Computed values

orthorhombic Pd2PtGe2(010) surface (space group Cmc21), 13.6 Å slab by MS-B86bl => electronic density of states near the Fermi level (within about 0.2 eV) 0.259 states/eV per atom
tetragonal Zr2Zn3(100) surface (space group P4/mbm), 6.5 Å slab by HSE06 => electronic density of states near the Fermi level (within about 0.2 eV) 0.370 states/eV per atom
tetragonal CoPtCu(100) surface (space group I4mm), 4.0 Å slab by HSE06 => electronic density of states near the Fermi level (within about 0.2 eV) 0.295 states/eV per atom, spin polarization around the Fermi energy -18.29 %, maximum local spin moment 2.432 Bohr magnetons
orthorhombic MgHf2In3(100) surface (space group Cmmm), 8.3 Å slab by BEEF-vdW => electronic density of states near the Fermi level (within about 0.2 eV) 0.681 states/eV per atom
TaIr (space group I41/amd), (001) surface, 10.4 Å film by HSE06 => electronic density of states near the Fermi level (within about 0.2 eV) 0.528 states/eV per atom
rhombohedral NdTlSe2(11-20) surface (space group R-3m), 4.2 Å slab by PBEsol+SOC (remark: not the ground state) => electronic density of states near the Fermi level (within about 0.2 eV) 1.631 states/eV per atom, maximum local spin moment 2.934 Bohr magnetons, magnitude of the largest atomic orbital magnetic moment 1.944 Bohr magnetons
monoclinic W3Al8(100) surface (space group C2/m), 4.5 Å slab by EV93 => electronic density of states near the Fermi level (within about 0.2 eV) 0.576 states/eV per atom
hexagonal MgYRh (space group P-62m) by PBEsol => electronic density of states near the Fermi level (within about 0.2 eV) 0.552 states/eV per atom, Hill shear modulus 33.36 GPa, VRH Young's modulus 88.87 GPa, elastic constant C11 126.0 GPa, elastic constant C12 60.57 GPa, elastic constant C13 76.98 GPa
tetragonal CuIn(100) surface (space group I4/m), 14.1 Å slab by r2SCAN => electronic density of states near the Fermi level (within about 0.2 eV) 0.373 states/eV per atom
monoclinic AsP (space group C2/m) by vdW-DF => electronic density of states near the Fermi level (within about 0.2 eV) 0.155 states/eV per atom, avg. Fermi velocity v_F 5.956 10⁵ m/s
rhombohedral Fe2Co3(0001) surface (space group R-3m), 10.1 Å slab by r2SCAN (remark: not the ground state) => electronic density of states near the Fermi level (within about 0.2 eV) 0.919 states/eV per atom, spin polarization around the Fermi energy -70.91 %, maximum local spin moment 2.864 Bohr magnetons
orthorhombic Ti5Si (space group Cmmm) by HSE06 => electronic density of states near the Fermi level (within about 0.2 eV) 0.553 states/eV per atom
Cu3Sn2Bi (space group P63/mmc), (10-10) surface, 10.9 Å film by r2SCAN (remark: doubtful) => electronic density of states near the Fermi level (within about 0.2 eV) 0.354 states/eV per atom
hexagonal TaRu3(0001) surface (space group P63/mmc), 4.3 Å slab by PBEsol => electronic density of states near the Fermi level (within about 0.2 eV) 1.212 states/eV per atom
Ni2Si, (100) film, about 8 Å thick by LDA => electronic density of states near the Fermi level (within about 0.2 eV) 0.363 states/eV per atom
tetragonal Zr2MoGe2(100) surface (space group P4/mbm), 6.8 Å slab by vdW-DF3-opt2 => electronic density of states near the Fermi level (within about 0.2 eV) 1.044 states/eV per atom